Crystal	Symmetry	Functional	Remark	net magnetization [μB per atom]
TiV8Zn3Ga2C4	P-6m2	r2SCAN	the magnetic order is undecided	0.00